Simulation summary

Task: estimate the DFT (PBEsol) result for Zn3PbHg2S6 in P1 (remark: doubtful).
Answer: static dielectric constant κ 13.4

Q: What does r2SCAN+D3(BJ) give for Sn3Si2GeN8 in Cm (under an applied pressure of 10 GPa)?
A: The static dielectric constant κ is 16.9.

In experiments on MgTiO3 (R-3), the static permittivity is 17 (ceramic, at 5 GHz).
Task: estimate the DFT (PBEsol) result for MgTiO3 in P4mm.
Answer: static dielectric constant κ 14.5

Q: What does DFT (PBEsol) give for Na2ScSbTe4 in P2/m (remark: doubtful)?
A: The static dielectric constant κ is 27.3.